CsLaPbF6 (P3)
functional: DFT-r2SCAN
remark: without LO-TO splitting
highest zone-center phonon: 388 cm⁻¹

intermetallic HfAg5 (#123)
functional: PET-OMat-S (machine-learned potential)
volume: 18.4 Å³ per atom